Simulation summary

## Be2Zn2TeSe3 [Pm], +1% biaxial strain in the (100) plane
PET-MAD-S 1.6 (machine-learned potential) results
energy relative to the unstrained cell: 1.813 meV/atom
mean in-plane stress, positive in tension: 1.347 GPa

## chalcopyrite CdSnAs2, +1.6% biaxial strain in the (110) plane
DFT-PBEsol results
energy relative to the unstrained cell: 4.383 meV/atom
mean in-plane stress, positive in tension: 1.544 GPa

## K2NiF4-type Ca2SiO4 [I4/mmm], +4.5% shear strain between [001] and [100]
rigid-ion Morse (force field) results
energy relative to the unstrained cell: 5.605 meV/atom
shear stress: 3.624 GPa

## Co4P4SeS3 [R3], +2.4% biaxial strain in the (10-10) plane, other dimensions held
DFT-r2SCAN results
energy relative to the unstrained cell: 17.58 meV/atom
mean in-plane stress, positive in tension: 8.173 GPa

## NbPt2 [Immm], +0.8% biaxial strain in the (001) plane
PET-MAD-S 1.6 (machine-learned potential) results
energy relative to the unstrained cell: 2.337 meV/atom
mean in-plane stress, positive in tension: 2.872 GPa

## SnSi3 [P-3m1], +3% uniaxial strain along [0001]
DFT-PBEsol results
energy relative to the unstrained cell: 9.682 meV/atom
uniaxial stress, positive in tension: 4.366 GPa

## InAlPAs [Pmm2], +0.75% uniaxial strain along [001]
DFT-PBEsol results
energy relative to the unstrained cell: 0.253 meV/atom
uniaxial stress, positive in tension: 0.455 GPa

## B-Ta2O5 [C2/c], -1.5% biaxial strain in the (001) plane, other dimensions held
PET-OMAD-S (machine-learned potential) results
energy relative to the unstrained cell: 5.540 meV/atom
mean in-plane stress, positive in tension: -5.119 GPa